Calculated properties

WC predicts that TiVSi4 (space group P21/m) (remark: doubtful: it includes the strain energy of another functional's geometry) has a formation energy from the elements of -0.48 eV atom⁻¹.

r²SCAN predicts that Mn2Co4GaSn (space group R-3m) (remark: doubtful: it includes the strain energy of another functional's geometry) has a formation energy from the elements of -0.18 eV atom⁻¹.